1. monoclinic SrCa5O6 (space group C2/m, No. 12): PBEsol frequency of the lowest Γ-point optical mode (negative values denote imaginary frequencies) 150.9 cm^-1, mean high-frequency relative permittivity 3.864, directionally averaged lattice thermal conductivity κ_L at room temperature 7.857 W/m·K, κ_l,avg (300 K, no isotope scattering) 7.931 W/m·K, static refractive index n(0) averaged over directions 1.966